Simulation summary

At the DFT (r2SCAN) level, an O atom (bonded to 3 In and 1 Ga; 3.74 Å from the defect) at interstitial H (charge -1; as a hydroxyl; nearest metals Ga at 2.4 Å, Ga at 2.5 Å, Zn at 2.8 Å, Ga at 2.9 Å and Ga at 3.1 Å) in amorphous InGaZnO4 (remark: not checked against measurements; a learned potential made the glass; metals trap two of the electrons, and in HSE06 such forms are almost never as stable as charge +1; without the cell's charged background, about 0.2 eV higher per unit of positive charge; with the core hole its sign may differ) shows an initial-state O 1s binding energy relative to the average for oxygen in the defect-free film of 0.00 eV and an O 1s binding energy shift in the initial-state approximation, relative to the same atom without the defect of 0.08 eV.